First-principles data

Task: estimate the r2SCAN-L result for MgSiCl6 (R-3).
Answer: CBM effective mass 0.84 mₑ

Task: estimate the optB88-vdW result for Na2MgI4 (Cmmm).
Answer: CBM effective mass 0.31 mₑ

Q: What does DFT (PBEsol) give for ScGaO3 (Pmn2_1, no. 31)?
A: The CBM effective mass is 1.18 mₑ.

Task: estimate the TASK result for ZnGa2SnO6 (R3, no. 146).
Answer: CBM effective mass 0.27 mₑ